Computed values

| compound | symmetry | method | cell volume per atom [A^3/atom] |
|---|---|---|---|
| Li2PbGeO4 | I-42m | r²SCAN | 12.1 |
| LiBaHS | No. 129 | r²SCAN | 19.8 |